* rhombohedral GaCu2AuHf4 (R-3m, no. 166): DFT-LDA (remark: doubtful: it includes the strain energy of another functional's geometry) formation energy per atom -0.26 eV atom⁻¹
* triclinic C16H20Te2 (P-1, no. 2): v2-sregTM hole effective mass (harmonic mean over directions) 2.963 m0